- manganese carbodiimide in R-3m, (10-14) facet, N termination above MnC: DFT (r2SCAN) surface energy γ 0.86 J/m2
- SrBa2BN3 in P4/mmm, (1 1 0) facet, SrBa2BN3 termination above SrBa2BN3: DFT (r2SCAN) surface energy γ 0.40 J/m2